Formula & Symmetry & Functional & Result \\
\hline
monoclinic Na$_2$BaPuCl$_8$ & P2/m & r²SCAN+U & electrons per atom (filled shells, Ba 5p) 6.0; band centre from the valence band top (filled shells, Ba 5p) -11.21 eV; electrons per atom (filled shells, Pu 6d) 2.2; electrons per atom (filled shells, Pu 5f) 4.8; band centre from the valence band top (filled shells, Pu 5f) -2.45 eV; electrons per atom (filled shells, Cl 3p) 5.5 \\
tetragonal La$_2$RuAgN & P4/mmm & r2SCAN meta-GGA & electrons per atom (filled shells, La 5d) 2.0; band centre from the Fermi level (filled shells, La 5d) -2.35 eV; electrons per atom (filled shells, La 4f) 0.2; band centre from the Fermi level (filled shells, La 4f) -2.17 eV; electrons per atom (filled shells, Ru 4d) 6.9; band centre from the Fermi level (filled shells, Ru 4d) -2.41 eV \\
triclinic C$_{12}$H$_8$MnN$_{10}$ & P$\bar{1}$ & r²SCAN+rVV10 & electrons per atom (filled shells, H 1s) 0.6; band centre from the valence band top (filled shells, H 1s) -7.14 eV \\
monoclinic RbSeO$_2$F & P2$_1$/m & r2SCAN meta-GGA & electrons per atom (filled shells, F 2p) 5.6; band centre from the valence band top (filled shells, F 2p) -3.59 eV \\
orthorhombic Ag$_3$BSe$_4$ & Pmn2$_1$ & r2SCAN meta-GGA & electrons per atom (filled shells, Ag 4d) 9.7; band centre from the Fermi level (filled shells, Ag 4d) -3.84 eV; electrons per atom (filled shells, B 2p) 2.3; electrons per atom (filled shells, Se 4p) 4.5; band centre from the Fermi level (filled shells, Se 4p) -2.92 eV \\
MnC12N4H8Se2Cl2 & P-1 & r²SCAN+rVV10 & electrons per atom (filled shells, H 1s) 0.7; band centre from the valence band top (filled shells, H 1s) -6.33 eV; electrons per atom (filled shells, Se 4p) 3.1; band centre from the valence band top (filled shells, Se 4p) -4.01 eV; electrons per atom (filled shells, Cl 3p) 5.6; band centre from the valence band top (filled shells, Cl 3p) -2.72 eV \\
UIn$_2$HgI$_6$ & P1 & r²SCAN+U & electrons per atom (filled shells, Hg 5d) 10; band centre from the valence band top (filled shells, Hg 5d) -5.07 eV; electrons per atom (filled shells, In 5s) 1.9; band centre from the valence band top (filled shells, In 5s) -2.89 eV; electrons per atom (filled shells, In 5p) 1.0; electrons per atom (filled shells, U 6d) 2.4 \\
TiNbCrMn & F-43m & r2SCAN meta-GGA & electrons per atom (filled shells, Mn 3d) 5.9; band centre from the Fermi level (filled shells, Mn 3d) -1.69 eV \\
tetragonal Pd$_5$InP & P4/mmm & r2SCAN meta-GGA & electrons per atom (filled shells, Pd 4d) 9.2; band centre from the Fermi level (filled shells, Pd 4d) -3.22 eV; electrons per atom (filled shells, In 5s) 1.2; band centre from the Fermi level (filled shells, In 5s) -6.16 eV; electrons per atom (filled shells, In 5p) 2.0; band centre from the Fermi level (filled shells, In 5p) -3.82 eV \\
orthorhombic SrLaAgSi$_3$ & Fmmm & r2SCAN meta-GGA & electrons per atom (filled shells, La 5d) 2.2; band centre from the Fermi level (filled shells, La 5d) -2.11 eV; electrons per atom (filled shells, La 4f) 0.1; band centre from the Fermi level (filled shells, La 4f) -2.09 eV; electrons per atom (filled shells, Ag 4d) 9.7; band centre from the Fermi level (filled shells, Ag 4d) -5.75 eV \\
monoclinic Rb$_2$Sn$_2$S$_5$ & C2/c & r²SCAN+rVV10 & electrons per atom (filled shells, Rb 4p) 6.0; band centre from the valence band top (filled shells, Rb 4p) -9.77 eV; electrons per atom (filled shells, Sn 5s) 1.2; band centre from the valence band top (filled shells, Sn 5s) -7.62 eV; electrons per atom (filled shells, Sn 5p) 2.0; electrons per atom (filled shells, S 3p) 4.8 \\
orthorhombic LiNpSb$_2$O$_8$ & Cmmm & r²SCAN+U & electrons per atom (filled shells, Sb 5p) 1.1; band centre from the valence band top (filled shells, Sb 5p) -5.14 eV; electrons per atom (filled shells, O 2p) 4.9; band centre from the valence band top (filled shells, O 2p) -2.93 eV \\
triclinic KLi$_3$GeS$_4$ & P$\bar{1}$ & r2SCAN meta-GGA & electrons per atom (filled shells, K 3p) 6.0; band centre from the valence band top (filled shells, K 3p) -12.81 eV; electrons per atom (filled shells, Ge 4s) 1.2; band centre from the valence band top (filled shells, Ge 4s) -9.42 eV; electrons per atom (filled shells, Ge 4p) 2.2; electrons per atom (filled shells, S 3p) 5.0 \\
Li6NI3 & I4/m & r2SCAN meta-GGA & electrons per atom (filled shells, N 2p) 5.1; band centre from the valence band top (filled shells, N 2p) -0.21 eV; electrons per atom (filled shells, I 5p) 5.6; band centre from the valence band top (filled shells, I 5p) -2.76 eV \\
monoclinic NbMo$_2$Te$_6$ & C2/m & r²SCAN+rVV10 & electrons per atom (filled shells, Nb 4d) 4.2; band centre from the Fermi level (filled shells, Nb 4d) -2.99 eV; electrons per atom (filled shells, Mo 4d) 5.4; band centre from the Fermi level (filled shells, Mo 4d) -2.60 eV; electrons per atom (filled shells, Te 5s) 1.8; band centre from the Fermi level (filled shells, Te 5s) -11.65 eV \\
orthorhombic Ti$_6$RhGa$_5$ & Immm & r2SCAN meta-GGA & electrons per atom (filled shells, Ti 3d) 2.9; band centre from the Fermi level (filled shells, Ti 3d) -1.71 eV; electrons per atom (filled shells, Rh 4d) 8.2; band centre from the Fermi level (filled shells, Rh 4d) -3.05 eV; electrons per atom (filled shells, Ga 4s) 1.1; band centre from the Fermi level (filled shells, Ga 4s) -7.05 eV \\
Sc4Pt5Al & P4/mmm & r2SCAN meta-GGA & electrons per atom (filled shells, Sc 3d) 1.8; band centre from the Fermi level (filled shells, Sc 3d) -3.12 eV; electrons per atom (filled shells, Pt 5d) 9.0; band centre from the Fermi level (filled shells, Pt 5d) -3.89 eV; electrons per atom (filled shells, Al 3p) 2.3; band centre from the Fermi level (filled shells, Al 3p) -4.72 eV \\
ZnSnF6 & Fm-3m & r2SCAN meta-GGA & electrons per atom (filled shells, Zn 3d) 9.9; band centre from the valence band top (filled shells, Zn 3d) -2.25 eV; electrons per atom (filled shells, Sn 5s) 0.5; band centre from the valence band top (filled shells, Sn 5s) -6.39 eV; electrons per atom (filled shells, Sn 5p) 0.6; band centre from the valence band top (filled shells, Sn 5p) -3.56 eV \\
CeAu2Si2 & I4/mmm & r2SCAN meta-GGA & electrons per atom (filled shells, Si 3p) 3.0; band centre from the Fermi level (filled shells, Si 3p) -3.99 eV \\
monoclinic Y$_3$AlTe & C2/m & r²SCAN+rVV10 & electrons per atom (filled shells, Y 4d) 2.1; band centre from the Fermi level (filled shells, Y 4d) -1.64 eV; electrons per atom (filled shells, Al 3p) 2.6; band centre from the Fermi level (filled shells, Al 3p) -1.59 eV; electrons per atom (filled shells, Te 5s) 1.6; band centre from the Fermi level (filled shells, Te 5s) -12.33 eV \\
orthorhombic Ba$_4$In$_3$Si & Pmm2 & r2SCAN meta-GGA & electrons per atom (filled shells, Ba 5p) 6.0; band centre from the Fermi level (filled shells, Ba 5p) -14.20 eV; electrons per atom (filled shells, In 5s) 1.5; band centre from the Fermi level (filled shells, In 5s) -5.14 eV; electrons per atom (filled shells, In 5p) 2.8; band centre from the Fermi level (filled shells, In 5p) -1.47 eV \\
triclinic C$_{14}$H$_{12}$ClN$_3$OS & P$\bar{1}$ & r²SCAN+rVV10 & electrons per atom (filled shells, N 2p) 3.5; band centre from the valence band top (filled shells, N 2p) -5.40 eV; electrons per atom (filled shells, S 3p) 4.4; band centre from the valence band top (filled shells, S 3p) -1.41 eV; electrons per atom (filled shells, Cl 3p) 5.1; band centre from the valence band top (filled shells, Cl 3p) -3.61 eV \\
Zr3SnN & Cmcm & r2SCAN meta-GGA & electrons per atom (filled shells, N 2p) 4.1; band centre from the Fermi level (filled shells, N 2p) -5.03 eV \\
monoclinic Ti$_3$TaPd & C2/m & r2SCAN meta-GGA & electrons per atom (filled shells, Ti 3d) 2.9; band centre from the Fermi level (filled shells, Ti 3d) -1.27 eV; electrons per atom (filled shells, Ta 5d) 4.1; band centre from the Fermi level (filled shells, Ta 5d) -1.88 eV; electrons per atom (filled shells, Pd 4d) 9.2; band centre from the Fermi level (filled shells, Pd 4d) -4.11 eV \\
tetragonal TaVMoRu & P4mm & r2SCAN meta-GGA & electrons per atom (filled shells, Ru 4d) 7.3; band centre from the Fermi level (filled shells, Ru 4d) -3.26 eV \\
cubic Pt$_2$B & Fm$\bar{3}$m & r2SCAN meta-GGA & electrons per atom (filled shells, Pt 5d) 8.8; band centre from the Fermi level (filled shells, Pt 5d) -4.04 eV; electrons per atom (filled shells, B 2p) 2.5; band centre from the Fermi level (filled shells, B 2p) -5.52 eV \\
tetragonal ScCuAu$_4$ & P4/mmm & r2SCAN meta-GGA & electrons per atom (filled shells, Sc 3d) 1.9; band centre from the Fermi level (filled shells, Sc 3d) -2.96 eV; electrons per atom (filled shells, Cu 3d) 9.8; band centre from the Fermi level (filled shells, Cu 3d) -2.38 eV; electrons per atom (filled shells, Au 5d) 9.7; band centre from the Fermi level (filled shells, Au 5d) -4.79 eV \\
scheelite-type CaZnF$_4$ & - & r2SCAN meta-GGA & electrons per atom (filled shells, Zn 3d) 9.9; band centre from the valence band top (filled shells, Zn 3d) -2.38 eV; electrons per atom (filled shells, F 2p) 5.8; band centre from the valence band top (filled shells, F 2p) -1.77 eV \\
Sr2Sn3Bi3 & P-62m & r²SCAN+rVV10 & electrons per atom (filled shells, Sn 5s) 1.7; band centre from the Fermi level (filled shells, Sn 5s) -6.74 eV; electrons per atom (filled shells, Sn 5p) 2.4; electrons per atom (filled shells, Bi 6s) 1.8; band centre from the Fermi level (filled shells, Bi 6s) -10.66 eV; electrons per atom (filled shells, Bi 6p) 3.8 \\
trigonal Cs$_2$PtHgH$_6$ & P$\bar{3}$m1 & r2SCAN meta-GGA & electrons per atom (filled shells, H 1s) 1.3; band centre from the valence band top (filled shells, H 1s) -1.79 eV \\
orthorhombic C$_4$H$_{14}$GaN & Pnma & r²SCAN+rVV10 & electrons per atom (filled shells, Ga 4p) 1.8; band centre from the valence band top (filled shells, Ga 4p) -0.46 eV; electrons per atom (filled shells, C 2p) 3.2; band centre from the valence band top (filled shells, C 2p) -3.56 eV \\
LaRhZn & Pnma & r2SCAN meta-GGA & electrons per atom (filled shells, La 5d) 2.4; band centre from the Fermi level (filled shells, La 5d) -2.40 eV; electrons per atom (filled shells, La 4f) 0.2; band centre from the Fermi level (filled shells, La 4f) -1.81 eV; electrons per atom (filled shells, Rh 4d) 8.5; band centre from the Fermi level (filled shells, Rh 4d) -2.26 eV \\